| Formula | System | Method | Remark | Result |
|---|---|---|---|---|
| vacant O site near the amorphous HfO₂/monolayer MoS₂ interface | 3.0 Å into the amorphous HfO2 from interface 2, at a site bonded to 4 Hf | HSE06+D3(BJ) | one site in one model; one charge is only metastable; a nearby site is lower; a lower state of another sort isn't counted; a lower structure may be missing; this method missed its lab check; includes rebonding | optical charge transition level from +1 to +2 with respect to the VBM of single-layer MoS₂, positive upward 1.16 eV; reorganisation energy released in charge state +2 after vertical charge transition from +1 1.53 eV; mass-weighted distortion ΔQ (+2/+1) 10.5 amu^½ Å |
| interstitial O defect in the near-interface region of an amorphous SiO₂/monolayer MoS₂ stack | 0.1 Å into the monolayer MoS2 from interface 1, bonded to 1 S at charge 0, bonded to 1 S at charge -2 | HSE06+D3(BJ) | one site in one model; one charge is only metastable; includes a wider rearrangement of the stack; not converged with the cell's size; a charge may be bound only by the small cell; this method missed its lab check | optical charge transition level from -2 to -1 with respect to the VBM of single-layer MoS₂, positive upward 2.16 eV; reorganisation energy released in charge state -1 after vertical charge transition from -2 0.23 eV; mass-weighted distortion ΔQ (-1/-2) 2.9 amu^½ Å |